DFT results

At the DFT (r2SCAN) level, Nb2W3Sn (No. 65) shows a calculated band gap of 0.00 eV.
At the hybrid DFT (HSE06) level, KBa2O6I (No. 148) shows a calculated band gap of 4.90 eV.
At the HSE06+D3 level, NbSeSH (No. 160) shows a calculated band gap of 2.17 eV.
According to LDA+SOC, CoCuSb (No. 216) has a calculated band gap of 0.00 eV.
At the r2SCAN-L level, Cu2Ni3Sn2 (No. 8) (shear strain of +4.5% between the [100] and [010] directions) shows a calculated band gap of 0.00 eV.
At the DFT (r2SCAN) level, Zr2WC2 (No. 127) shows a calculated band gap of 0.00 eV.
According to HLE17, Al5InP2As4 (No. 156) has a calculated band gap of 1.58 eV.
At the DFT (r2SCAN) level, CoCu5 (P2/m) (on the lattice of AlCu5) shows a calculated band gap of 0.00 eV.
At the DFT (r2SCAN) level, Ca2SnGeO6 (No. 87) (fixed Ca2TiGeO6 cell) shows a calculated band gap of 3.55 eV.
At the evGW@r2SCAN level, C2I4O2Pt2 (No. 15) (under 4 GPa) shows a calculated band gap of 2.96 eV.
According to optB88-vdW, TiAlO3 (Pnma) has a calculated band gap of 0.00 eV.
According to PBEsol+D3(BJ), GeO2 (Ama2) has a calculated band gap of 3.51 eV. In the lab, GeO2 (rutile, P42/mnm) shows a band gap of 4.68 eV.
According to r2SCAN+D3(BJ), CH8AsN3O4 (No. 14) (under 4 GPa) has a calculated band gap of 4.60 eV.
At the hybrid DFT (HSE06) level, PbTiGeO5 (No. 15) (under 8 GPa) shows a calculated band gap of 2.93 eV.
At the vdW-DF level, Ga2Al4As5P (No. 156) shows a calculated band gap of 1.27 eV.
According to DD-r2SCANH, C6H2B2Cl2O4 (No. 2) has a calculated band gap of 6.13 eV.
At the HISS level, NiPt (P2/m) (+3% uniaxial strain along [001], other dimensions held) shows a calculated band gap of 0.00 eV. In experiments on unstrained Pt0.5Ni0.5 (alloy, disordered fcc, Fm-3m), the band gap is 0 eV (a metal, no gap).
At the hybrid DFT (HSE06) level, LaY2O4 (No. 63) (biaxially strained by +1.5% in the (001) plane) shows a calculated band gap of 0.00 eV.
According to ωB97X, Sr3GeH2 (No. 63) has a calculated band gap of 4.41 eV.
At the DFT (PBEsol) level, Rb3TaSeTe3 (No. 160) (fixed K3TaSeTe3 cell) shows a calculated band gap of 1.32 eV.
At the hybrid DFT (HSE06) level, MgZrNi2 (No. 131) shows a calculated band gap of 0.00 eV.
At the hybrid DFT (HSE06) level, In3AlP3As (No. 6) (fixed In3AlP3Sb cell) shows a calculated band gap of 1.03 eV.
According to PBEsol+DMFT, Mn4P3 (C2/m) (at 12 GPa) has a calculated band gap of 0.00 eV.
According to BEEF-vdW, Sc8B2N2Se3S (C2/m) has a calculated band gap of 0.00 eV.
According to GW (G0W0 from r2SCAN), HgAl2O4 (No. 111) has a calculated band gap of 3.60 eV.
According to DFT (r2SCAN), TaCo4Ge6 (No. 121) (fixed HfCo4Ge6 cell) has a calculated band gap of 0.00 eV.
According to hybrid DFT (HSE06), Au2AlAsSe4 (No. 82) has a calculated band gap of 1.36 eV.
At the hybrid DFT (HSE06) level, ordered Hg0.6Zn0.4S (No. 160) (biaxially strained by -1% in the (11-20) plane) shows a calculated band gap of 1.03 eV.
At the SCAN level, Nb3TiSi2Sn2 (No. 164) (P-3m1 atomic arrangement with 20% mixed pairs) shows a calculated band gap of 0.00 eV.
According to DFT (PBEsol), Hg3SnSe2Te2 (No. 99) has a calculated band gap of 0.00 eV.
According to hybrid DFT (HSE06), V2SiAs2S2 (No. 187) has a calculated band gap of 0.00 eV.
According to SCAN+rVV10, IrPt8 (No. 139) has a calculated band gap of 0.00 eV.